DFT results

RhSe2Cl7 (P2_1/c, #14)
functional: HSE06 hybrid DFT
calculated electronic band gap: 3.24 eV

YF3 (P-3c1)
functional: r2SCAN meta-GGA
calculated electronic band gap: 8.45 eV

L12 Pd3V
functional: r2SCAN meta-GGA
calculated electronic band gap: 0.00 eV

Zn15MgGe16P32 (I-4, #82)
functional: HSE06 hybrid DFT
calculated electronic band gap: 1.91 eV